Computed values

compound & space group & system & functional & remark & result \\
\hline
hexagonal BaCl$_6$Sr$_2$ & P$\bar{6}$ & (0001) biaxial strain, ε = -1.5% & BLYP & doubtful & harmonic mean of the directional hole effective masses 1.354 m_e \\
BaCa2Sn3O9 & P4/mmm & - & vdW-DF-cx & doubtful & harmonic mean of the directional hole effective masses 1.512 m_e \\
triclinic ordered AlP$_{0.25}$As$_{0.25}$Sb$_{0.5}$ & P1 & - & GGA-PBE & - & harmonic mean of the directional hole effective masses 0.220 m_e \\
CaSO4 & F-43m & at 2 GPa & PBEsol+D3 & doubtful & harmonic mean of the directional hole effective masses 3.665 m_e \\
monoclinic Ba$_2$LaNbO$_6$ & C2/m & - & r²SCAN & doubtful & harmonic mean of the directional hole effective masses 2.645 m_e \\
orthorhombic CdMnS$_3$Zn & Imm2 & - & DFT-LDA & not the ground state & harmonic mean of the directional hole effective masses 0.363 m_e; maximum local spin moment 4.440 μB \\
orthorhombic PbSeSnTe & Pmn2$_1$ & at 3 GPa & rev-vdW-DF2 & - & harmonic mean of the directional hole effective masses 0.231 m_e \\
In2GaAlO6 & P-6m2 & - & GGA-PBE & doubtful & harmonic mean of the directional hole effective masses 1.944 m_e \\
Ge2SiN4 & Pm & +1% uniaxial strain along [010] & PBE+D3(BJ) & doubtful & harmonic mean of the directional hole effective masses 1.202 m_e \\
tetragonal O$_6$SW & P4mm & - & DFT-LDA & doubtful & harmonic mean of the directional hole effective masses 1.492 m_e \\
cubic ordered Ba$_{0.5}$Sr$_{0.5}$TiO$_3$ & Fm$\bar{3}$m & (001) biaxial strain, ε = +1% & r²SCAN & doubtful & harmonic mean of the directional hole effective masses 1.188 m_e \\
tetragonal ordered Ba$_{0.5}$Sr$_{0.5}$HfO$_3$ & P4/mmm & (001)-plane biaxial strain: +2%, cell clamped out of plane & GGA-PBE & doubtful & harmonic mean of the directional hole effective masses 1.308 m_e; strain energy per atom 13.40 meV atom⁻¹ \\
AuScSn2O6 & Pmm2 & at 5 GPa & GGA-PBE & - & harmonic mean of the directional hole effective masses 1.952 m_e \\
tetragonal cadmium difluoride (CdF$_2$) & P4$_2$/mnm & (001) biaxial strain, ε = -2.4% & GGA-PBEsol & doubtful & harmonic mean of the directional hole effective masses 2.803 m_e \\
Cd4Mg4Te7Se & P3m1 & - & GGA-PBEsol & - & harmonic mean of the directional hole effective masses 0.295 m_e \\
rhombohedral AlLa$_2$O$_6$Sc & R$\bar{3}$ & (0001)-plane biaxial strain: +1.6%, cell clamped out of plane & BLYP & - & harmonic mean of the directional hole effective masses 1.037 m_e \\
orthorhombic N$_2$OTi$_2$ & Cmc2$_1$ & cell parameters taken from Ge$_2$N$_2$O & GGA-PBE & - & harmonic mean of the directional hole effective masses 2.596 m_e \\
cubic SrF2 & Fm-3m & +0.5% biaxial strain in the (001) plane & GGA-PBE & doubtful & harmonic mean of the directional hole effective masses 2.278 m_e \\
hexagonal GeLi$_8$O$_6$ & P6$_3$cm & uniaxially strained by +3% along [1$\bar{1}$00] & DFT-LDA & - & harmonic mean of the directional hole effective masses 2.213 m_e; strain energy per atom 3.143 meV atom⁻¹; uniaxial normal stress (compression negative) 3.784 GPa \\
orthorhombic As$_2$MgO$_8$Si & Amm2 & - & mBJ & doubtful & harmonic mean of the directional hole effective masses 3.663 m_e \\
triclinic CdGeO$_7$SiSn & P1 & uniaxially strained by -1.2% along [010] & GGA-PBEsol & doubtful & harmonic mean of the directional hole effective masses 2.147 m_e \\
monoclinic ordered ZnGe$_{0.5}$Si$_{0.5}$N$_2$ & Pc & (001) biaxial strain, ε = +1.5% & PBE+D3 & - & harmonic mean of the directional hole effective masses 1.081 m_e \\
rhombohedral ordered Sc$_{0.8}$In$_{0.2}$N & R$\bar{3}$m & - & r²SCAN & - & harmonic mean of the directional hole effective masses 0.404 m_e \\
orthorhombic ordered SnHf$_{0.5}$Ti$_{0.5}$O$_3$ & Amm2 & uniaxially strained by +2.4% along [001] & LAK & - & harmonic mean of the directional hole effective masses 0.539 m_e \\